Calculated properties

## reaction Ru(cymene)(chd)* → Ru(cyclo[C(C(CH3)2)CHCHC(CH3)CHCH])(chd)* + H* on Ru(0001) precovered with 5.0 H per nm², 1.59 nm² cell, chd: 1,3-cyclohexadiene, cymene: p-cymene
harmonic transition-state theory on optB88-vdW//rev-vdW-DF2 results
remark: the same calculation in rev-vdW-DF2 missed its lab check on clean surfaces' barriers; the search may have missed a lower arrangement of the layer; may be too fast, as any rise to the separated fragments isn't counted
log10 of the forward rate constant in s⁻¹ at 200 °C: 9.9
log10 of the forward rate constant in s⁻¹ at 300 °C: 10.5
log10 of the forward rate constant in s⁻¹ at 400 °C: 10.9